First-principles data

Compound	Space group	Case	Theory	Remark	Formation energy [eV/atom]
WSeTe	-	two-dimensional (2D) nanosheet	r2SCAN+rVV10	doubtful: it includes the strain energy of another functional's geometry	-0.23
trigonal YAl2Ge2	#164	-	DFT-PBE	-	-0.42
CuI	-	two-dimensional (2D) nanosheet	PET-MAD-S 1.6+D3(BJ) (machine-learned potential)	-	-0.28
trigonal MnSnNP	#156	-	PET-OMat-S (machine-learned potential)	-	0.08
hexagonal ZrWN2	#187	-	MACE-MPA-0 (machine-learned potential)	-	-0.77
TiWSeS	P3m1	-	PET-OMAD-S (machine-learned potential)	-	-0.66
cubic Hf4H7O	#215	-	AM05	doubtful: it includes the strain energy of another functional's geometry	-0.90
Co2SSe	P-6m2	-	DFT-PBEsol	-	-0.28
trigonal TiMoSiGe	#156	3/3 SL	DFT-r2SCAN	-	-0.27
MnFeCo2Pt2Ni2	P4mm	1 + 1 superlattice	PET-OMat-S (machine-learned potential)	-	-0.13
tetragonal LaScNb2O8	#82	-	DFT-PBEsol	-	-3.17
Li2InAs	P4/mmm	-	PET-OMAD-S (machine-learned potential)	-	-0.38